DFT results

At the DFT-PBE level, TiVMoSi₆ (P2, no. 3) shows a mean bond length between the Ti site and its 10 nearest neighbours of 2.639 Å.